Computed values

Q: What does hybrid DFT (HSE06) give for a neutral Sr vacancy (site 1 of 2) in NaSr2InBr6 (R3) (30-atom cell)?
A: The average outward movement of the atoms coordinating the defect site is 0.191 Å and the max. displacement of host atoms is 0.755 Å.

Q: What does HISS+SOC give for the (110) surface of Bi2SeO6 (Ccce, no. 68) (8.0 Å film)?
A: The conduction band minimum below the vacuum level is 3.84 eV.

Task: estimate the DFT (LDA) result for a (100)-oriented film of Zn2Ge3O8 (about 10 Å thick (on the ordered crystal's own axes), with Mg for the outermost Zn).
Answer: conduction band minimum below the vacuum level 3.02 eV

Q: What does SOGGA11 give for a neutral Mg monovacancy in MgMnO2 (C2/m, no. 12) (32-atom cell, from the pure elements) (remark: doubtful: it includes the strain energy of another functional's geometry)?
A: The formation energy E_f is 2.26 eV.